Task: estimate the DFT-r2SCAN result for Ti8Ta6Al [R-3].
Answer: lattice parameter a 7.308 angstrom, c lattice constant 17.00 angstrom, density ρ 9.478 g/cm³, average nearest-neighbor distance 2.730 angstrom and shortest interatomic distance 2.715 angstrom

Task: estimate the DFT-r2SCAN result for hexagonal ZnPt2Sc [P63/mmc].
Answer: lattice parameter a 4.269 angstrom, c lattice constant 8.596 angstrom, density ρ 12.25 g/cm³, average nearest-neighbor distance 2.643 angstrom and shortest interatomic distance 2.583 angstrom

Q: What does DFT-r2SCAN give for Hf at the Nb position (Hf_{Nb}) in tetragonal TaNb2VC4 [P4/mmm] (1-in-8 replacement)?
A: The lattice parameter a is 4.423 angstrom, the c lattice constant is 4.423 angstrom, the mean dopant–neighbour distance over the 6 closest atoms is 2.230 angstrom and the ΔV_atom/V_atom is 0.713 %.

Q: What does DFT-r2SCAN give for MnFeZrSi2 [I-4m2]?
A: The lattice parameter a is 3.700 angstrom and the c lattice constant is 10.53 angstrom.

Task: estimate the DFT-r2SCAN result for orthorhombic GaZn2AuBa [Fmm2].
Answer: lattice parameter a 6.414 angstrom, lattice parameter b 6.534 angstrom, c lattice constant 10.60 angstrom, density ρ 7.993 g/cm³, average nearest-neighbor distance 2.782 angstrom and Ba–neighbour distance averaged over the 18 closest atoms 3.554 angstrom

Q: What does DFT-r2SCAN give for Cu at the Sn position (CuSn) in rhombohedral SnPbS2 [R-3m] (x_Cu = 25%)?
A: The lattice parameter a is 4.048 angstrom, the mean dopant–neighbour distance over the 6 closest atoms is 2.778 angstrom and the ΔV_atom/V_atom is -3.871 %.

Q: What does DFT-HSE06 give for triclinic Bi2CsBr7 [P-1]?
A: The lattice parameter a is 7.856 angstrom, the lattice parameter b is 9.942 angstrom and the c lattice constant is 10.76 angstrom.

Task: estimate the DFT-HSE06 result for monoclinic SrO2 [C2/c].
Answer: lattice parameter a 7.145 angstrom, lattice parameter b 3.866 angstrom, c lattice constant 7.429 angstrom, density ρ 4.372 g/cm³, average nearest-neighbor distance 1.826 angstrom and β angle of the conventional unit cell 117.7 degrees
Measurements on SrO2 (tetragonal, I4/mmm) find a density of 4.71 g/cm³ (X-ray density).

Task: estimate the DFT-r2SCAN result for monoclinic Al5Au7 [C2/m].
Answer: lattice parameter a 13.46 angstrom, lattice parameter b 3.297 angstrom and c lattice constant 10.55 angstrom

Task: estimate the DFT-r2SCAN result for tetragonal BiYSe [P4/nmm].
Answer: lattice parameter a 4.264 angstrom, c lattice constant 8.936 angstrom, density ρ 7.702 g/cm³, average nearest-neighbor distance 2.920 angstrom and shortest interatomic distance 2.872 angstrom

Task: estimate the DFT-r2SCAN result for trigonal TiSi4TaC6 [P3m1].
Answer: lattice parameter a 3.160 angstrom and c lattice constant 15.87 angstrom

Q: What does DFT-r2SCAN give for monoclinic Pd8Pt11IrSi10 [C2]?
A: The lattice parameter a is 5.700 angstrom, the lattice parameter b is 28.22 angstrom and the c lattice constant is 5.708 angstrom.